crystal & space group & case & theory & remark & classical energy barrier to three-dimensional migration (no ZPE) [eV] & E$_m$ for 3D diffusion (incl. r2SCAN ZPE) [eV] \\
\hline
hexagonal AlTa$_2$C & P6$_3$/mmc, No. 194 & interstitial N diffusion & RPBE on rescaled r²SCAN geometries & not checked against measurements & 6.00 & 5.99 \\